DFT results

1. D019 TiAl3, He_i⁰, periodic cell with 48 atoms: r²SCAN density of electronic states g(E) within roughly 0.4 eV on either side of the Fermi level 0.491 states/eV per atom